Q: What does PBEsol ΔSCF on r²SCAN+rVV10 geometries give for a surface Cu atom (bonded to 9 Cu, and to Sc of the adsorbate; level with the adsorbate-free surface's top heavy atom) beside intact adsorbed ScCp3 on uncovered (111) face of copper (coverage 1.14 per nm²) (remark: its lab check passed, but had no case like this; partly dissociated, with a bond stretched by over 18%)?
A: The core-level Cu 2p3/2 binding energy (from the Fermi level, calibrated to one measured line) is 932.64 eV and the core-level Cu 2p3/2 binding-energy shift (relative to the substrate's own line) is -0.18 eV.